Calculated properties

formula & space group & case & method & strain-induced change in total energy [meV per atom] & applied uniaxial stress (σ > 0 for tension) [GPa] \\
\hline
HfTi3O8 & Cmmm & +0.75% uniaxial strain along [010] & PET-OMat-S (machine-learned potential) & 0.727 & 2.776 \\